Simulation summary

r2SCAN+U run on Fe2Nb2O7 [C2/m, #12] finished: D_calc = 4.47 g/cm^3
HSE run on MgCrSi4O10 [P4/ncc] finished: calculated E_gap = 4.63 eV
r2SCAN+rVV10 run on SrCa2Sn3Te6 [C2/m, #12] finished: Pugh's ratio B/G = 1.68, vl = 3.75 km/s, shear-wave speed cs = 2.16 km/s, Debye-averaged speed of sound = 2.40 km/s, Debye temperature = 222 K, minimum lattice thermal conductivity = 0.43 W/m-K
HSE run on Sr5N2Se2 [C2/m, #12] finished: calculated E_gap = 1.55 eV
r2SCAN+rVV10 run on C12H8MnN4S2 [C2/c, #15] finished: K0 = 13 GPa
r²SCAN run on BaSrPdF6 [Aea2, #41] finished: main component Vzz of the EFG tensor at Ba = 1.67 ×10²¹ V/m², η of the EFG at Ba = 0.23, magnitude of the Ba quadrupole coupling constant = 9.54 MHz, maximum barium nuclear quadrupole resonance (NQR) frequency = 4.81 MHz, main component Vzz of the EFG tensor at Sr = 4.12 ×10²¹ V/m², η of the EFG at Sr = 0.24
r²SCAN run on HfIr3Ga2 [P4/mmm, #123] finished: Bader volume averaged over Hf sites = 12.2 Å³, Bader volume averaged over Ir sites = 19.2 Å³, Bader volume averaged over Ga sites = 9.9 Å³
r²SCAN run on ZrTi3Zn [Cmcm] finished: product of resistivity and electron mean free path along the least favourable axis = 27.2 ×10⁻¹⁶ Ω m², transport spin polarization Pt = 16 %
r²SCAN run on KCuP2O6 [C2/c] finished: magnitude of the Cu quadrupole coupling constant = 48.1 MHz, maximum copper nuclear quadrupole resonance (NQR) frequency = 24.2 MHz, main component Vzz of the EFG tensor at P = -8.13 ×10²¹ V/m², η of the EFG at P = 0.52
r²SCAN run on RhPt9Zn2 [P4/mmm, #123] finished: N(EF) with SOC = 0.88 per eV per atom, cohesive energy per atom with spin-orbit coupling (SOC) = 4.79 eV atom⁻¹
HSE run on BiSbAs [Cm] finished: calculated E_gap = 0.00 eV
r2SCAN+rVV10 run on Rb2PuBr4Cl2 [C2/m, #12] finished: electron effective mass for density of states calculations = 14 m0, Nc at room temperature = 1.3e+21 cm⁻³, separation between the lowest conduction band and the next one of the same spin = 0.20 eV, effective mass of holes = 6.7 m0, mdh* = 8.3 m0, 300 K effective density of valence-band states NV = 6e+20 cm⁻³
r²SCAN run on Mn2PdPt5 [Pbam] finished: product of resistivity and electron mean free path along the least favourable axis = 9.61 ×10⁻¹⁶ Ω m², transport spin polarization Pt = 19 %
r²SCAN run on YSbO4 [I41/a] finished: energy separation ΔE to the next valence band = 0.00 eV
r2SCAN+U run on Na2MnNpCl8 [P2/m, #10] finished: mean Bader effective charge QB of Na = 0.89 e, mean Bader effective charge QB of Mn = 1.47 e, mean Bader effective charge QB of Np = 2.38 e, mean Bader effective charge QB of Cl = -0.70 e
r²SCAN run on La3Ni2PdSn3 [P-62m] (remark: metallic, and in good metals electrons carry most of the heat) finished: Pugh's ratio B/G = 2.06, vl = 4.17 km/s, shear-wave speed cs = 2.27 km/s, Debye-averaged speed of sound = 2.53 km/s, Debye temperature = 265 K, minimum lattice thermal conductivity = 0.60 W/m-K
r²SCAN run on Sc3Pt3Al2 [P63/mcm, #193] finished: product of resistivity and electron mean free path along the least favourable axis = 17.0 ×10⁻¹⁶ Ω m²
HSE run on NaAgCdSe2 [P3m1, #156] finished: calculated smallest direct band-gap energy Eg,dir = 0.78 eV, calculated Eg (with SOC) = 0.70 eV, calculated minimum direct band gap with spin-orbit coupling = 0.70 eV
r²SCAN run on UMn2Al10 [Cmcm, #63] finished: main component Vzz of the EFG tensor at Mn = 1.29 ×10²¹ V/m², η of the EFG at Mn = 0.39, magnitude of the Mn quadrupole coupling constant = 10.3 MHz, maximum manganese nuclear quadrupole resonance (NQR) frequency = 3.00 MHz
r²SCAN run on Ca2LaGa6 [P6/mmm, #191] finished: plasma energy = 2.88 eV, root mean square (RMS) electron velocity on the Fermi surface = 4.70 ×10⁵ m/s, ρ·λ = 30.4 ×10⁻¹⁶ Ω m², ωp,min = 2.86 eV, maximum plasma frequency = 2.92 eV, figure of merit ρλ along the optimal transport axis = 26.8 ×10⁻¹⁶ Ω m²
r2SCAN+rVV10 run on Ag5Te6 [C2/m] finished: daylight transmission at 10 nm thickness = 62 %, hyperbolic bandwidth = 0.00 eV, absorptive part ε2 of the interband dielectric function averaged from 800 to 2500 nm = 47
r²SCAN run on AuCu3-type PuPt3 finished: Bader volume averaged over Pu sites = 16.3 Å³, Bader volume averaged over Pt sites = 18.2 Å³
r2SCAN + SOC run on CdTe (cadmium telluride) [Pmmn, #59] finished: valence-band spin splitting Δv = 0.00 meV, k-linear spin-splitting coefficient of the valence band = 0.00 eV Å, SOC-induced conduction-band spin splitting = 0.00 meV, spin-splitting coefficient α for conduction electrons = 0.00 eV Å
r²SCAN run on Ba3LaTa2O9 [P-3m1, #164] finished: CIE L* = 31, redness (a*) = -4, CIE b* = -10, chroma (C*ab) = 11